Formula  Space group  System  Functional  Remark  Result
CuAu-ordered AlGaAs2  P-4m2  -1.5% biaxial strain in the (110) plane  PBE+D3  -  strain energy 3.675 meV per atom; average in-plane stress (tensile positive) -1.713 GPa
orthorhombic ordered Si1.5Ge0.5C  Imm2  +1.6% [100] uniaxial strain  PBEsol  doubtful  strain energy 1.836 meV per atom
TiC  P63/mmc  +2% biaxial strain in the (10-10) plane, other dimensions held  GFN1-xTB (tight binding)  -  strain energy 11.81 meV per atom; average in-plane stress (tensile positive) 7.785 GPa
rutile SnO2  -  -2% [001] uniaxial strain  PET-OMat-S (machine-learned potential)  -  strain energy 4.646 meV per atom; uniaxial stress σ (positive in tension) -5.936 GPa
rhombohedral PtAgCu2  R-3m  +1.6% [0001] uniaxial strain  EAM (force field)  -  strain energy 1.866 meV per atom; uniaxial stress σ (positive in tension) 2.697 GPa
monoclinic NbReGe2Si2  Cm  under biaxial strain of -0.5% in the (001) plane  MACE-MPA-0 (machine-learned potential)  -  strain energy 0.743 meV per atom; average in-plane stress (tensile positive) -1.673 GPa
orthorhombic HfTaNbN3  Imm2  +3.6% [001] uniaxial strain  PET-OMat-S (machine-learned potential)  -  strain energy 11.36 meV per atom; uniaxial stress σ (positive in tension) 8.816 GPa
rhombohedral CoNiSi4  R-3m  -1.5% [0001] uniaxial strain  GFN1-xTB (tight binding)  -  strain energy 1.413 meV per atom; uniaxial stress σ (positive in tension) -2.076 GPa
ZrTi3NbN5  I4mm  +1.5% biaxial strain in the (001) plane  PET-OMat-S (machine-learned potential)  -  strain energy 7.977 meV per atom; average in-plane stress (tensile positive) 7.909 GPa
monoclinic SiO2  C2  shear strain of +2.4% between the [100] and [010] directions  BKS (force field)  -  strain energy 0.457 meV per atom; shearing stress 0.343 GPa
rhombohedral PdAu  R-3m  under biaxial strain of +0.75% in the (10-10) plane  EAM (force field)  -  strain energy 0.948 meV per atom; average in-plane stress (tensile positive) 1.264 GPa
trigonal Na2PO8Cl  P3  -3% [0001] uniaxial strain  RPBE  doubtful: it relaxed to a cell whose proportions differ from the given one's by over 8%  strain energy 1.167 meV per atom; uniaxial stress σ (positive in tension) -0.403 GPa
tetragonal Mn2GaAl2Ge  P4mm  under biaxial strain of +0.8% in the (001) plane  MACE-MPA-0 (machine-learned potential)  -  strain energy 0.893 meV per atom; average in-plane stress (tensile positive) 1.188 GPa
monoclinic Sc2ZnSiO6  P21/c  shear strain of +0.75% between the [100] and [010] directions  PBEsol  -  strain energy 0.137 meV per atom; shearing stress 0.628 GPa
hexagonal WS2  P63/mmc  +2% [11-20] uniaxial strain  PBEsol  doubtful: it includes the strain energy of another functional's geometry  strain energy 6.024 meV per atom
orthorhombic Fe3Co2  Fmmm  +2.25% biaxial strain parallel to (001), zero out-of-plane strain  PET-OMat-S (machine-learned potential)  -  strain energy 12.84 meV per atom; average in-plane stress (tensile positive) 7.880 GPa